Calculated properties

[MACE-MPA-0 (machine-learned potential)] rhombohedral Ta₃V₃Rh₂(10-10) surface (No. 155), 6.0 Å thick film: surface energy σ = 2.48 J/m^2